When HfPd2Cu [P4/mmm] is calculated with r2SCAN, the volume is 16 Å³ per atom.

When rhombohedral Ni1 Rh3 Sc2 [R-3m] is calculated with r2SCAN, the volume is 15 Å³ per atom.

When tetragonal Ga3 In1 Pt4 Y2 [P-4m2] is calculated with r2SCAN, the volume is 19 Å³ per atom.

We ran r2SCAN on rhombohedral Ba2 La2 O12 W2 Zn1 [R-3] and found that its volume is 14 Å³ per atom.

We ran r2SCAN on orthorhombic Hf1 Zn5 Zr6 [Immm] and found that its volume is 19 Å³ per atom.

We ran r2SCAN on monoclinic Co1 Ni2 [C2/m] and found that its volume is 11 Å³ per atom.

We ran r2SCAN on CrMn2GaC [P4/mmm] and found that its volume is 12 Å³ per atom.

When orthorhombic Cs2 Na2 Te4 Ti1 [C222] is calculated with r2SCAN+rVV10, the volume is 41 Å³ per atom.

We ran r2SCAN on CaAu2(SO4)4 [C2/m] and found that its volume is 14 Å³ per atom.

We ran r2SCAN on orthorhombic Ga1 La3 Ni3 [Cmcm] and found that its volume is 21 Å³ per atom.

We ran r2SCAN on PtZnAl [Cmcm] and found that its volume is 15 Å³ per atom.

We ran r2SCAN on cubic In1 Mg1 Pt1 Sc1 [F-43m] and found that its volume is 19 Å³ per atom.

We ran r2SCAN on monoclinic Cu2 In5 Sc4 [P2/m] and found that its volume is 21 Å³ per atom.

We ran r2SCAN on tetragonal Ag1 Pd2 Zn2 [P4/mbm] and found that its volume is 15 Å³ per atom.

When orthorhombic K3 O7 Si2 V1 [Cmcm] is calculated with r2SCAN+U, the volume is 14 Å³ per atom.

We ran r2SCAN on CaZrZn2 [P4/mmm] and found that its volume is 21 Å³ per atom.